formula; case; theory; remark; result
dicobalt hexacarbonyl tert-butylacetylene adsorbed on a free monolayer of WSe2; molecular adsorption, coverage 0.66 nm⁻²; ωB97M-V//r²SCAN+rVV10; not checked against measurements; adsorbate binding energy E_b (more negative = stronger binding) -0.95 eV
H2O adsorption on chlorinated rutile-phase TiO2(110) (2.6 Cl_t and 2.6 Cl_br per nm²); molecular adsorption, coverage 0.87 nm⁻²; RPA+rSE@PBEsol//r²SCAN+rVV10; "not checked against measurements; depends on the slab's thickness"; adsorbate binding energy E_b (more negative = stronger binding) -1.40 eV
octafluorocyclobutane adsorbed on bare α-Al2O3(0001); molecular adsorption, coverage 0.73 nm⁻²; HSE06-D3//r²SCAN+rVV10; not checked against measurements; adsorbate binding energy E_b (more negative = stronger binding) -0.55 eV
MoCl5 adsorbate on a bare silicon (100) substrate, p(2×2) buckled-dimer surface; molecular adsorption, coverage 0.85 nm⁻²; rev-vdW-DF2//r²SCAN+rVV10; "the same calculation in r2SCAN+rVV10 missed its lab check; at best metastable, as a reacted form is lower in r2SCAN+rVV10"; adsorbate binding energy E_b (more negative = stronger binding) -3.51 eV
SiMe3(NEt2) adsorbed on bare RuO2(110); molecular adsorption, coverage 0.85 nm⁻²; vdW-DF2; "the same calculation in r2SCAN+rVV10 missed its lab check; at best metastable, as a reacted form is lower in r2SCAN+rVV10"; adsorbate binding energy E_b (more negative = stronger binding) -1.22 eV
CH3 adsorbed on α-cristobalite SiO2(101) with 2.4 OSiMe3 and 2.4 OH per nm²; coverage 0.61 per nm², intact; rev-vdW-DF2//r²SCAN+rVV10; "not checked against measurements; distant slab atoms move, so it may depend on the cell's size; one of several forms of this termination; at best metastable, as a reacted form is lower in r2SCAN+rVV10"; adsorbate binding energy E_b (more negative = stronger binding) -0.23 eV
atomic H adsorbed on bare MgO(100); coverage 0.71 per nm²; rev-vdW-DF2//r²SCAN+rVV10; not checked against measurements; "adsorbate binding energy E_b (more negative = stronger binding) -0.86 eV; adsorption energy with respect to 1/2 H2(g) 1.57 eV"
IrF6 adsorbed on Ir(111) precovered with 15.5 Zn per nm²; 1.03 nm² cell; rev-vdW-DF2; this method missed its lab check on clean surfaces; adsorption energy ΔE_ads (exothermic negative) -3.61 eV
pyridine adsorbed on diamond(100)-(2×1), with one H on each dimer atom; molecular adsorption, coverage 0.99 nm⁻²; r²SCAN+rVV10; not checked against measurements; adsorbate binding energy E_b (more negative = stronger binding) -0.41 eV
Si-terminated IrSi(011) slab (axes b < a < c) carrying adsorbed HCl; -; RPBE//rev-vdW-DF2; the same calculation in rev-vdW-DF2 missed its lab check; adsorption energy ΔE_ads (exothermic negative) 0.00 eV
H2O on am-InGaZnO4 with a surface OH concentration of 6.9×10¹⁴ cm⁻²; molecular adsorption, coverage 0.86 nm⁻²; HSE06-D3//r²SCAN+rVV10; "not checked against measurements; one small patch, and a learned potential made the glass; the surface is metastable, as it has a lower form"; adsorbate binding energy E_b (more negative = stronger binding) -0.95 eV
SbMe3 adsorbed on bare Cu(111); molecular adsorption, coverage 1.14 nm⁻²; rev-vdW-DF2; the same calculation in r2SCAN+rVV10 missed its lab check; adsorbate binding energy E_b (more negative = stronger binding) -1.21 eV